MoSe₂, neutral selenium-on-molybdenum antisite in a sheet, 36-atom simulation cell by LDA -> IP 5.37 eV
rhombohedral GaAlSb₂ in R3m by PBEsol -> cell length a 4.338 angstrom, unit-cell parameter c 21.25 angstrom
monoclinic YBi₂SbS₆ in Cm, freestanding sheet, thickness 1 layer by PBE+D3(BJ) (remark: doubtful) -> CBM depth below vacuum 4.80 eV
monoclinic Y₂Hf₂O₇ in C2/m, (010)-oriented surface, 14.1-Å-thick slab by r2SCAN -> theoretical smallest direct gap 4.245 eV
orthorhombic LiAg₃O₂ in Ibam, neutral silver monovacancy (8-fold site), 24-atom simulation cell by PBEsol+D3 (remark: doubtful) -> total spin magnetic moment of the cell 0.057 μB, maximum local spin moment 0.008 μB
tetragonal BaSrZr₂O₆ in I4̄2m, (100)-oriented surface, 11.8-Å-thick slab by PBE -> theoretical smallest direct gap 3.632 eV
monoclinic WMoS₄ in Cm, freestanding sheet, thickness 1 layer by PBE+D3(BJ) -> hole conductivity effective mass (directional harmonic mean) 0.501 m₀
monoclinic Ag₂CO₃, (001)-oriented surface, 14.8-Å-thick slab by HSE06@PBE -> IP 7.39 eV
trigonal TiSi₅C₆ in P3m1, neutral interstitial hydrogen atom, 48-atom host supercell, chemical potentials taken from the elemental phases by PBEsol -> E_form 0.50 eV
trigonal Ga₂TeSe in P3m1, freestanding sheet, 3 layers thick by PBE+D3(BJ) -> mean nearest-neighbour distance 2.518 angstrom, geometric thickness (center to center of the outermost atoms) 21.15 angstrom, average spacing between neighboring layers 8.118 angstrom
monoclinic YAl₃O₆ in C2/m, neutral aluminum monovacancy (6-fold site), 30-atom simulation cell by PBE -> total spin magnetic moment of the cell 3 μB, maximum local spin moment 0.356 μB
cubic Mg₄SO₃ in Pm3̄m by PBEsol -> ρ 3.157 g/cc, mean nearest-neighbour distance 2.267 angstrom, cell length a 4.535 angstrom, mean O–neighbor distance (6 nearest neighbors) 2.267 angstrom, mean S–neighbor distance (6 nearest neighbors) 2.267 angstrom
rhombohedral In₂CN in R3̄m by r2SCAN -> DOS within ~0.4 eV of EF 0.383 states/eV per atom
tetragonal K₅Ba₂Sb₃ in I4/mmm by PBE+D4 -> atomic volume 44.7 Å^3/atom
monoclinic Na₂ZnSiO₄ in Pc by r2SCAN -> E_f -2.38 eV atom⁻¹
rhombohedral GaAlN₂ in R3m, (112̄0)-oriented surface, 6.3-Å-thick slab by HSE06@PBE -> IP 6.62 eV
tetragonal CuO in P4₂/mmc, (101)-oriented surface, 12.8-Å-thick slab by PW91 (remark: doubtful: it includes the strain energy of another functional's geometry) -> E_surf 0.82 J m-2
trigonal InGa₂P₂Sb in P3m1, neutral antimony monovacancy, 24-atom host supercell, chemical potentials taken from the elemental phases by WC (remark: doubtful: it includes the strain energy of another functional's geometry) -> E_form 0.29 eV
orthorhombic PbGeO₄ in Cmmm, bismuth incorporated on the lead sublattice, 1 in every 4 substituted by PET-MAD-S 1.6 (machine-learned potential) -> energy of substitution 0.03 eV
monoclinic CuAg₂TeS₃Cl in Cm by AM05 -> atomic volume 22.9 Å^3/atom
SiHfO4 in P4/nbm, (100) surface, 5.0 Å film by HSE06@PBE -> theoretical smallest direct gap 6.500 eV
beta-H₂NiO₂, freestanding sheet, 2 layers thick by r²SCAN+rVV10 -> hole conductivity effective mass (directional harmonic mean) 1.116 m₀, maximum local spin moment 1.686 μB
monoclinic Hf₂SSe₂Te in Pm by LDA (remark: doubtful) -> DOS within ~0.2 eV of EF 0.120 states/eV per atom
rhombohedral BaPb₃ in R3̄m, (0001)-oriented surface, 5.7-Å-thick slab by r2SCAN (remark: doubtful: it includes the strain energy of another functional's geometry) -> E_surf 0.32 J m-2
trigonal In₂AlSbAs₂ in P3m1, neutral antimony monovacancy, 24-atom host supercell, chemical potentials taken from the elemental phases by PBEsol (remark: doubtful) -> E_form 1.58 eV
beta-Si₃N₄, (0001)-oriented surface, 7.2-Å-thick slab by PBEsol+D3(BJ) -> CBM depth below vacuum 3.91 eV; vs expt.: Si3N4 (amorphous): electron affinity 2 eV
RuCuAl4 in R-3m, neutral Ru vacancy, 24-atom cell, from the pure elements by PBE -> E_form 1.61 eV
hexagonal YRu₃B₂ in P6/mmm by LAK -> DOS within ~0.4 eV of EF 0.647 states/eV per atom
monoclinic Ag₂Cu₃Al₅ in C2/m by PET-OMat-S (machine-learned potential) -> bulk modulus 95 GPa
Cu2TeSe in P-6m2, (11-20) surface, 8.1 Å film by SevenNet-0 (machine-learned potential) -> E_surf 0.03 J m-2
L12 CuPd₃ by PET-OMat-S (machine-learned potential) -> bulk modulus 164 GPa
smithsonite (ZnCO₃) in R3̄c by HSEsol -> theoretical widest DOS gap near the Fermi level EF 5.702 eV, theoretical E_LUMO − E_HOMO 5.702 eV